DFT results

compound; space group; theory; result
Zn₂Ag₅Ca₂; P4/mmm, #123; r²SCAN; "nearest neighbours (Zn–Zn) 2.44 Å; nearest neighbours (Ag–Zn) 2.61 Å; nearest neighbours (Ag–Ag) 3.06 Å; nearest neighbours (Ca–Ag) 3.06 Å; nearest neighbours (Ca–Zn) 3.29 Å"
Mg₂BaP₂; P3̄m1, #164; GW (G₀W₀@r2SCAN); "computed least direct gap 2.82 eV; quasiparticle weight at valence top 0.76; quasiparticle weight at conduction bottom 0.79; computed band gap with spin-orbit coupling 2.13 eV; computed least direct gap with spin-orbit coupling 2.79 eV"